Calculations on Cu2ZnSi2 [C2/m] (-1% biaxial strain in the (001) plane) with r2SCAN yield an electronic DOS in a window of about ±0.2 eV centered on the Fermi energy of 0.274 states/eV per atom and a mean in-plane stress σ_∥ (positive = tensile) of -1.389 GPa.